O₄RuTi in P4̄2₁m, uniaxially strained by -1% along [001] by PBE → average strain perpendicular to the loading direction 0.364 %
Fe₂MnNi₈Pd in P4mm, uniaxially strained by -0.75% along [001] by PBE → average strain perpendicular to the loading direction 0.279 %
NbP in I41md, -1.5% uniaxial strain along [001] by PBE → average strain perpendicular to the loading direction 0.427 %
Cd2Zn3S3Se2 in R3m, +1.5% uniaxial strain along [0001] by r2SCAN → average strain perpendicular to the loading direction -0.430 %
AlIn₂N₇Sc₄ in R3m, uniaxially strained by -1.5% along [0001] by PBE → average strain perpendicular to the loading direction 0.288 %
C₂WZr in P6̄m2, uniaxially strained by +2.4% along [11̄00] by PBEsol → average strain perpendicular to the loading direction -0.486 %
manganese nickel nitride (Mn₃NiN) in P4/mmm, uniaxially strained by -1% along [110] by PBEsol (remark: doubtful) → average strain perpendicular to the loading direction 0.294 %
BC₂Hf₂Zr in P3m1, uniaxially strained by +2% along [0001] by PBE → average strain perpendicular to the loading direction -0.488 %
lithium thiophosphate (Li₃PS₄) in I4̄2m, uniaxially strained by -1% along [110] by PBEsol → average strain perpendicular to the loading direction 0.384 %
Ga₂In₆S₃Se₅ in P3m1, uniaxially strained by -1.5% along [11̄00] by PBE+D3(BJ) → average strain perpendicular to the loading direction 0.411 %
Mg₂O₆SiTi in R3, uniaxially strained by -2.4% along [0001] by PBEsol → average strain perpendicular to the loading direction 0.430 %
BiIn₅Sb₄ in R3m, uniaxially strained by +0.75% along [0001] by PBEsol → average strain perpendicular to the loading direction -0.179 %
HfO2 in P42/nmc, +1.2% uniaxial strain along [001] by PBEsol → average strain perpendicular to the loading direction -0.127 %
CdO₂Zn in R3m, uniaxially strained by +3% along [0001] by PBE → average strain perpendicular to the loading direction -1.059 %
InGaAl2Se6 in R3, +2% uniaxial strain along [11-20] by PBEsol → average strain perpendicular to the loading direction -0.600 %
cesium scandium molybdate (CsScMo₂O₈) in P3̄m1, uniaxially strained by -1% along [11̄00] by PBE → average strain perpendicular to the loading direction 0.357 %